DFT results

TASK predicts that La on Si's site with added H near the interface of nitrided SiO2 on the polar faces of 4H-SiC (2.9 Å into the 4H-SiC from interface 1, the Si face, (0001), of 4H-SiC against nitrided SiO2) (remark: one site in one model; one charge is only metastable; a broken-symmetry spin state; not checked against measurements) has a trap energy ET − EV for the +2/+1 transition, with EV of 4H-SiC of -0.34 eV.